{"compound": "hcp Ag", "space_group": "P63/mmc", "system": "Ge substituting for Ag, 1 in 36", "method": "PBEsol", "remark": "doubtful", "substitutional energy [eV]": -0.06}
{"compound": "RhIr3O8", "space_group": "#65", "system": "substitutional N on the O site (site 2 of 3), 1 of 16 replaced", "method": "PBE", "remark": "doubtful: it includes the strain energy of another functional's geometry", "substitutional energy [eV]": 1.68}
{"compound": "YSc2N3", "space_group": "C2/m", "system": "Ga substituting for Sc, 1 in 10", "method": "r2SCAN", "remark": "doubtful: it includes the strain energy of another functional's geometry", "substitutional energy [eV]": 4.60}
{"compound": "WMoAl10", "space_group": "P312", "system": "Ga substituting for Al (site 5 of 5), 1 in 30", "method": "PET-OMat-S (machine-learned potential)", "substitutional energy [eV]": 0.28}
{"compound": "BaHfAl4", "space_group": "F-43m", "system": "Ta substituting for Hf, 1 in 4", "method": "WC", "remark": "doubtful: it includes the strain energy of another functional's geometry", "substitutional energy [eV]": 1.38}
{"compound": "ordered AlAs0.5P0.5", "space_group": "#115", "system": "substitutional Se on the P site, 1 of 8 replaced", "method": "PBE+D3(BJ)", "remark": "doubtful: it includes the strain energy of another functional's geometry", "substitutional energy [eV]": 0.61}
{"compound": "rutile GeO2", "system": "substitutional Cl on the O site, 1 of 16 replaced", "method": "PBE", "remark": "doubtful: it includes the strain energy of another functional's geometry", "substitutional energy [eV]": 4.67}
{"compound": "Au5Sn", "space_group": "R32", "system": "As substituting for Sn, 1 in 4", "method": "PBEsol", "remark": "doubtful", "substitutional energy [eV]": 0.83}
{"compound": "Ca4InBi", "space_group": "#99", "system": "substitutional Hf on the Ca site (next to 1 Bi, 8 Ca and 4 In), 1 of 16 replaced", "method": "rSCAN", "remark": "doubtful: it includes the strain energy of another functional's geometry", "substitutional energy [eV]": 2.46}
{"compound": "ordered Zn0.5Cd0.5Te", "space_group": "#115", "system": "substitutional Hg on the Zn site, 1 of 8 replaced", "method": "PBEsol", "remark": "doubtful: it includes the strain energy of another functional's geometry", "substitutional energy [eV]": 0.20}
{"compound": "PtCuAl4", "space_group": "#97", "system": "substitutional Cd on the Al site, 1 of 16 replaced", "method": "RPBE", "remark": "doubtful: it includes the strain energy of another functional's geometry", "substitutional energy [eV]": 0.69}
{"compound": "pyrite-type NiS2", "system": "substitutional Se on the S site, 1 of 16 replaced", "method": "r2SCAN", "remark": "doubtful: it includes the strain energy of another functional's geometry", "substitutional energy [eV]": 0.27}
{"compound": "TiVSi4", "space_group": "#11", "system": "substitutional W on the vanadium site, 1 of 4 replaced", "method": "PBEsol", "substitutional energy [eV]": 1.12}
{"compound": "ordered Sc0.5In0.5N", "space_group": "#123", "system": "substitutional Si on the In site, 1 of 8 replaced", "method": "PBEsol", "substitutional energy [eV]": -1.14}
{"compound": "Lu6ZnSnC2", "space_group": "#123", "system": "substitutional B on the C site, 1 of 6 replaced", "method": "PBEsol", "remark": "doubtful", "substitutional energy [eV]": 1.53}
{"compound": "Cu2ScAlO4", "space_group": "P-3m1", "system": "N substituting for O (next to 1 Cu), 1 in 16", "method": "SevenNet-l3i5+D3(BJ) (machine-learned potential)", "substitutional energy [eV]": 4.18}
{"compound": "NiSi2", "space_group": "#225", "system": "substitutional Mn on the Ni site, 1 of 8 replaced", "method": "r2SCAN", "remark": "doubtful: it includes the strain energy of another functional's geometry", "substitutional energy [eV]": 0.12}
{"compound": "hcp Cd", "system": "substitutional Sn, (0001)-oriented, in-plane biaxial strain of +2%, 1 of 36 sites doped", "method": "PBEsol", "remark": "doubtful: it includes the strain energy of another functional's geometry", "substitutional energy [eV]": 0.48}
{"compound": "As2Te3", "space_group": "#12", "system": "substitutional P on the Te site (site 2 of 3), 1 of 18 replaced", "method": "LDA", "remark": "doubtful", "substitutional energy [eV]": 0.80}
{"compound": "ordered AlAs0.75P0.25", "space_group": "#215", "system": "substitutional Sn on the Al site, 1 of 16 replaced", "method": "PBE", "substitutional energy [eV]": 1.86}
{"compound": "In6SbAs2P3", "space_group": "#157", "system": "substitutional Fe on the In site (next to 2 As, 1 P and 1 Sb), 1 of 18 replaced", "method": "PET-OMat-S (machine-learned potential)", "substitutional energy [eV]": 1.37}
{"compound": "ScHf3Al12", "space_group": "#99", "system": "substitutional Si on the Al site (site 7 of 8), 1 of 24 replaced", "method": "PBE", "remark": "doubtful", "substitutional energy [eV]": 0.27}
{"compound": "WGeSi", "space_group": "#63", "system": "substitutional Sn on the Si site, 1 of 12 replaced", "method": "PBE", "substitutional energy [eV]": 1.70}
{"compound": "ZrSSe", "space_group": "#74", "system": "substitutional P on the Se site, 1 of 8 replaced", "method": "MACE-MPA-0 (machine-learned potential)", "substitutional energy [eV]": 1.72}
{"compound": "Ga2AlPAs2", "space_group": "#156", "system": "substitutional Te on the As site (next to 4 Ga), 1 of 8 replaced", "method": "r2SCAN", "remark": "doubtful", "substitutional energy [eV]": 1.32}
{"compound": "HfZrTiN3", "space_group": "P3m1", "system": "P substituting for N (next to 3 Ti and 3 Zr), 1 in 12", "method": "PBE", "remark": "doubtful: it includes the strain energy of another functional's geometry", "substitutional energy [eV]": 3.10}
{"compound": "ZrSe2", "space_group": "#14", "system": "substitutional As on the Se site (4-fold site), 1 of 16 replaced", "method": "LDA", "remark": "doubtful: it includes the strain energy of another functional's geometry", "substitutional energy [eV]": 1.67}
{"compound": "WS2", "space_group": "#194", "system": "substitutional Cl on the S site, 1 of 16 replaced", "method": "PET-OMAD-S+D3(BJ) (machine-learned potential)", "substitutional energy [eV]": 1.00}
{"compound": "α-Ge3N4", "system": "substitutional O on the N site (site 3 of 4), 1 of 16 replaced", "method": "MACE-MPA-0 (machine-learned potential)", "substitutional energy [eV]": -1.83}
{"compound": "Ni3Cu3Sb2", "space_group": "#115", "system": "substitutional Bi on the Sb site (next to 8 Cu and 4 Ni), 1 of 8 replaced", "method": "r2SCAN", "remark": "doubtful: it includes the strain energy of another functional's geometry", "substitutional energy [eV]": 1.06}
{"compound": "ordered Hf0.25Ti0.75O2", "space_group": "#8", "system": "substitutional Bi on the Ti site (site 1 of 3), 1 of 9 replaced", "method": "PBEsol", "substitutional energy [eV]": 7.18}
{"compound": "CsRbAgSbCl6", "space_group": "#216", "system": "substitutional As on the Sb site, 1 of 4 replaced", "method": "WC", "remark": "doubtful: it includes the strain energy of another functional's geometry", "substitutional energy [eV]": 0.72}